DFT (r2SCAN) run on Ag5Cu [Pmmm] finished: formation energy = 0.06 eV/atom
PET-OMat-S (machine-learned potential) run on RbMg4As3 [P4/mmm] finished: formation energy = -0.64 eV/atom
MS2 run on K2SiCl6 [Fm-3m] finished: formation energy = -1.63 eV/atom
DFT (LDA) run on BaSr3Au4Sn2 [C2] (remark: doubtful: it includes the strain energy of another functional's geometry) finished: formation energy = -0.75 eV/atom